tetragonal BaAg2BiP in P4/nmm, no. 129, Mg_Ag (4-fold site), substituted fraction x = 1/16; r²SCAN (remark: doubtful); substitution energy -1.21 eV
InGa3P2As2 in R3m, Sn substituting for As (site 1 of 4), 1 in 12; r²SCAN+D3(BJ) (remark: doubtful); M_tot per cell 0.218 μB; highest spin moment of any atom 0.021 μB
rhombohedral TiTaC in R3m, no. 160, neutral V_Ti (site 1 of 2), 24-atom host supercell; HSE06; mean density of states in a window of roughly ±0.4 eV centred on EF 0.370 states/eV per atom
monoclinic Ir3Zn7 in C2/m, no. 12; r²SCAN; computed band gap 0.00 eV
trigonal Ba3SrTa2O9 in P-3m1, no. 164; SevenNet-l3i5 (machine-learned potential); heat of formation -2.98 eV per atom
orthorhombic Hf4Zn5GaAl6 in Fmmm, no. 69, middle dopant pair; optB88-vdW (remark: doubtful: it includes the strain energy of another functional's geometry); pair binding energy (negative = bound) 0.011 eV
tetragonal ordered ScAs0.5Sb0.5 in P4/mmm, no. 123, Bi_As, substituted fraction x = 1/8; LDA; substitution energy 1.00 eV
hexagonal Ca5As3 in P63/mcm, no. 193, Si_As, with 16.7% silicon; TM; mean density of states in a window of roughly ±0.4 eV centred on EF 0.251 states/eV per atom
berndtite (SnS2) in P-3m1, no. 164, sheet, thickness of 5 layers; HSE06@PBE; valence band maximum below the vacuum level 7.30 eV [observed: SnS2 (P-3m1): ionisation energy = 6.44 eV (single crystal, 300 K, slight surface contamination, possible band bending, XPS)]
fluorite-type NiSi2, Be_Ni, substituted fraction x = 1/8; r²SCAN+rVV10 (remark: doubtful: it includes the strain energy of another functional's geometry); substitution energy 2.27 eV
rhombohedral Pt2NiAg(11-20) slab in R-3m, no. 166, thickness t = 8.2 Å; r²SCAN+rVV10; work function 4.67 eV
CrMnSb2O8 in Cmmm, (010) surface, 9.9 Å film; HSE06 (remark: not the ground state); valence band maximum below the vacuum level 7.70 eV
orthorhombic HfV2MoO10 in Pmn21, no. 31, Ti_V (site 2 of 2), substituted fraction x = 1/4; PBEsol+U; highest spin moment of any atom 0.161 μB
tetragonal Ti3Nb2Ru5(1 0 1) slab in P4/mmm, no. 123, thickness t = 9.0 Å; HISS; computed band gap 0.00 eV
hexagonal Mg14NbCu in P-6m2, no. 187; r²SCAN; a 6.228 Å; unit cell dimension c 9.928 Å
tetragonal Mg5Zn4 in I4/mmm, no. 139; BEEF-vdW; mean density of states in a window of roughly ±0.4 eV centred on EF 0.353 states/eV per atom